DFT results

α-Al2O3 (R-3c), C on Al's site next to Ga on Al's site, in its lowest form at each charge / HSE06 (remark: the supercell may bias an open shell's anisotropy; not checked against measurements) / formation energy change ΔE_form at the VBM for defect charge +2 and a -1.5% hydrostatic change in cell volume: 155 meV / formation energy change ΔE_form at the VBM for defect charge +2 and a +1.5% hydrostatic change in cell volume: -162 meV / strain-induced shift in formation energy under -2% in-plane biaxial strain on (001), q = +2, EF = E_VBM: 196 meV / strain-induced shift in formation energy under +2% in-plane biaxial strain on (001), q = +2, EF = E_VBM: 135 meV / ΔE_form (-1% strain, uniaxial stress ∥ [100], q = +2, EF at VBM, most stable orientation): 31 meV / ΔE_form (+1% strain, uniaxial stress ∥ [100], q = +2, EF at VBM, most stable orientation): 12 meV
α-quartz SiO2, N_O–Al_Si, in its lowest form at each charge / HSE06 (remark: the supercell may bias an open shell's anisotropy; depends on the cell's size; not checked against measurements) / formation energy change ΔE_form at the VBM for defect charge +1 and a -1.5% hydrostatic change in cell volume: -28 meV / formation energy change ΔE_form at the VBM for defect charge +1 and a +1.5% hydrostatic change in cell volume: 40 meV / strain-induced shift in formation energy under -2% in-plane biaxial strain on (001), q = +1, EF = E_VBM: 59 meV / strain-induced shift in formation energy under +2% in-plane biaxial strain on (001), q = +1, EF = E_VBM: -16 meV / ΔE_form (-1% strain, uniaxial stress ∥ [100], q = +1, EF at VBM, most stable orientation): -74 meV / ΔE_form (+1% strain, uniaxial stress ∥ [100], q = +1, EF at VBM, most stable orientation): -87 meV
zinc-blende GaAs, S_As–Ga_As, in its lowest form at each charge / HSE06 / formation energy change ΔE_form at the VBM for defect charge -1 and a -1.5% hydrostatic change in cell volume: 18 meV / formation energy change ΔE_form at the VBM for defect charge -1 and a +1.5% hydrostatic change in cell volume: -22 meV / formation energy relative to the unstrained crystal at -2% biaxial strain in the (001) plane, most stable orientation, defect charge -1, Fermi energy at the valence band edge: -84 meV / formation energy relative to the unstrained crystal at +2% biaxial strain in the (001) plane, most stable orientation, defect charge -1, Fermi energy at the valence band edge: -193 meV / ΔE_form (-1% strain, uniaxial stress ∥ [110], q = -1, EF at VBM, most stable orientation): -60 meV / ΔE_form (+1% strain, uniaxial stress ∥ [110], q = -1, EF at VBM, most stable orientation): -49 meV
cubic Y2O3, V_O–Zr_Y, in its lowest form at each charge / HSE06 (remark: the supercell may bias an open shell's anisotropy; not checked against measurements) / formation energy change ΔE_form of the defect in charge state 0 for a -1.5% hydrostatic change in cell volume: -46 meV / formation energy change ΔE_form of the defect in charge state 0 for a +1.5% hydrostatic change in cell volume: 39 meV / strain-induced change in formation energy of the defect in charge state 0, most favourable orientation, (001) biaxial strain of -2%: -78 meV / strain-induced change in formation energy of the defect in charge state 0, most favourable orientation, (001) biaxial strain of +2%: 39 meV / formation energy at -1% strain under [110] uniaxial stress relative to the unstrained crystal, charge state 0, energetically most favourable orientation: -38 meV / formation energy at +1% strain under [110] uniaxial stress relative to the unstrained crystal, charge state 0, energetically most favourable orientation: -12 meV